First-principles data

h-BN (P63/mmc), C on N's site next to a vacancy of B, at the measured lattice, charge -1, spin 1/2, about C1 symmetry
functional: DD-PBE0 on HSE06 geometries
remark: a lower, rearranged state exists
net spin on all the B atoms: 0.19 electrons
net spin on all the C atoms: 0.62 electrons
net spin on all the N atoms: 0.19 electrons